{"compound": "the gas-phase dissociative ionization e⁻ + SiCl2(OH2) → SiCl(OH2) + Cl⁺ + 2 e⁻", "method": "PBE0-D3(BJ)//ωB97X-D3(BJ)", "remark": "not checked against measurements", "thermochemical threshold Eth(0 K) [eV]": 17.38}
{"compound": "Ru", "space_group": "P63/mmc", "system": "cleavage through a sheet of Ti on Ru sites in the (0001) plane, 3.95 Ti per nm² or 1 per 4 primitive cells of the plane, neutral cell, cut between atomic planes 2.13 Å apart, with Ti on the relaxed surface after cleaving", "method": "DFT-r2SCAN", "partial charge on titanium from Bader analysis [e]": 1.35, "shortest titanium-ruthenium distance [Å]": 2.65, "height of titanium relative to the outermost substrate atom [Å]": 0.08}
{"compound": "the gas-phase dissociative ionization e⁻ + 4-ClC6H4NH2 → C6H4Cl (SMILES Clc1cc[c]cc1) + NH2⁺ + 2 e⁻", "system": "parent molecule: 4-chloroaniline", "method": "ωB97M-V//ωB97X-D3(BJ)", "thermochemical threshold Eth(0 K) [eV]": 15.62}
{"compound": "fluorine substituting for oxygen in amorphous indium gallium zinc oxide (In:Ga:Zn = 2:2:1)", "system": "at an O site originally bonded to In at 2.05 Å, In at 2.07 Å, In at 2.14 Å, Fermi level at the conduction band minimum, against ½F2 and ½O2", "method": "DD-PBE0", "remark": "a learned potential made the glass; not checked against measurements; one site in one model; includes a lasting rearrangement of the glass", "ΔEf (charge -1) [eV]": 0.29}
{"compound": "C2H6 on amorphous Al2O3 with 7.2 OH/nm²", "system": "coverage 0.90 per nm², intact", "method": "ωB97M-V//r²SCAN+rVV10", "remark": "not checked against measurements; one small patch, and a learned potential made the glass; the surface is metastable, as it has a lower form", "adsorption energy (negative if bound) [eV]": -0.35}
{"compound": "amorphous phase of SiO2", "system": "one H2O molecule, at one cell's lowest site, centred 2.94 Å from the nearest atom of the undisturbed glass, closest contact H to O 2.23 Å", "method": "rev-vdW-DF2 on r²SCAN+rVV10 geometries", "remark": "not checked against measurements; a learned potential made the glass", "insertion energy (from the gas phase, negative when bound) [eV]": -0.50}
{"compound": "InGaZnO4 (amorphous)", "system": "O atom (bonded to 1 In and 2 Ga; 2.61 Å from the defect) at an O vacancy holding two H (charge +2; as one H on metal and a hydroxyl; the missing O was bonded to 2 In, 1 Ga and 1 Zn; nearest metals In at 2.0 Å, Zn at 2.1 Å, Ga at 2.3 Å, In at 2.8 Å and Zn at 3.2 Å)", "method": "HSE06 on r²SCAN geometries", "remark": "such values missed their lab check; a learned potential made the glass", "¹⁷O quadrupole coupling constant (C_Q) [MHz]": 6.60}
{"compound": "aqueous-phase [Fe(C7H3NO4)(H2O)3]+", "system": "distorted octahedral, sextet, ligand bound by 2 carboxyl O and 1 ring N; ligand, in any protonation state: dipicolinate", "method": "ωB97M-V/SMD//B3LYP-D4 with no outer waters", "Fe IAO atomic charge [e]": 1.92, "intrinsic atomic orbital charge on the dipicolinate ligand [e]": -1.32, "average IAO charge per water ligand [e]": 0.13, "q_IAO(most positive H) [e]": 0.452, "electron spin population at the iron centre": 4.32}